{"formula": "amorphous InGa3Zn2O8 with an amorphous Al2O3 overlayer", "case": "Al atom (bonded to 5 O at 1.80 to 1.97 Å; 0.1 Å into the amorphous Al2O3 from the interface) in a stack", "xc": "hybrid DFT (HSE06)", "remark": "one small model of the interface", "ground-state IAO charge of Al [e]": 1.24}
{"formula": "a-InGaZnO (In:Ga:Zn = 1:1:4)", "case": "O atom (bonded to 1 Ga and 3 Zn; 3.64 Å from the defect) at an O vacancy (charge +2; the missing O was bonded to 1 Ga and 3 Zn; nearest metals Zn at 2.2 Å, Zn at 2.4 Å, Ga at 2.4 Å, Zn at 2.6 Å and Ga at 3.1 Å)", "xc": "DFT (r2SCAN)", "remark": "such values missed their lab check; a learned potential made the glass", "¹⁷O C_Q [MHz]": 1.67, "electric field gradient asymmetry parameter": 0.61}
{"formula": "Si(Zr) substitutional point defect at the 180° domain wall with (100) wall plane in FE orthorhombic Pca2_1 ZrO2", "case": "with the tetragonal pattern reversed and the polar layers in register, charge 0, defect at (0, 0, 0) of the non-polar parent's cell, one defect per 51 Å² of wall", "xc": "r²SCAN on r²SCAN+rVV10 geometries", "remark": "not checked against measurements; the defect partly reverses its neighbours; the two domains differ here, though by symmetry they shouldn't", "abs(ΔE) between the two domains [eV]": 0.031}
{"formula": "CaAuSn", "sg": "Imm2", "case": "r2SCAN structure, axes a < b < c", "xc": "PBEsol + Boltzmann transport with a constant relaxation time", "remark": "the same calculation in r2SCAN missed its lab check on Hall coefficients for a constant mean free path; a component's sign depends on the scattering that is assumed; so anisotropic that a polycrystal's value can lie far from the mean", "ordinary low-field Hall coefficient R_H for B ∥ a at 295 K (negative for electrons) [×10⁻¹⁰ m³/C]": 2.57, "normal Hall coefficient at 295 K (low field along b, negative for n-type conduction) [×10⁻¹⁰ m³/C]": 26.9, "low-field ordinary Hall coefficient R_H at 295 K for B ∥ c [×10⁻¹⁰ m³/C]": 1.64, "orientation-averaged normal Hall coefficient at 295 K (low field, negative for n-type conduction) [×10⁻¹⁰ m³/C]": 10.4}